First-principles data

PBEsol run on manganese cobalt boride (MnCoB₂) in Pmn2₁, orthorhombic, (100)-oriented surface, 9.0 Å film finished: nearest-neighbor distance averaged over all atoms = 1.933 Å, slab thickness between the outermost nuclei = 7.580 Å, shortest interatomic distance = 1.774 Å
PBE+D3(BJ) run on As1 Bi3 Se6 in Cm, monoclinic, freestanding sheet, 2 layers finished: nearest-neighbor distance averaged over all atoms = 2.785 Å, separation of the outermost nuclei along the surface normal = 16.43 Å, average interlayer distance d = 9.466 Å
PBEsol run on HfNb2CN2 in Immm, (001) surface, 4.7 Å film finished: nearest-neighbor distance averaged over all atoms = 2.157 Å, slab thickness between the outermost nuclei = 3.079 Å, shortest interatomic distance = 2.113 Å
PBEsol run on Ge1 Mo1 Si1 in I4mm, tetragonal, (110)-oriented surface, 11.5 Å film finished: nearest-neighbor distance averaged over all atoms = 2.564 Å, slab thickness between the outermost nuclei = 9.379 Å, shortest interatomic distance = 2.494 Å
PBEsol run on bcc Fe in Im-3m, (001) surface, 12.9 Å film finished: nearest-neighbor distance averaged over all atoms = 2.412 Å, slab thickness between the outermost nuclei = 11.18 Å, shortest interatomic distance = 2.406 Å
LDA run on matlockite PbFCl, (100)-oriented surface, 4.0 Å film finished: nearest-neighbor distance averaged over all atoms = 2.451 Å, slab thickness between the outermost nuclei = 2.401 Å, shortest interatomic distance = 2.282 Å
PBEsol run on CoNiCu in C2/m, (100) surface, 18.3 Å film finished: nearest-neighbor distance averaged over all atoms = 2.420 Å, slab thickness between the outermost nuclei = 16.28 Å, shortest interatomic distance = 2.351 Å
PBE+D3(BJ) run on Hf4SeS3Te4 in P3m1, sheet, 2 layers finished: nearest-neighbor distance averaged over all atoms = 2.659 Å, separation of the outermost nuclei along the surface normal = 9.748 Å, average interlayer distance d = 6.316 Å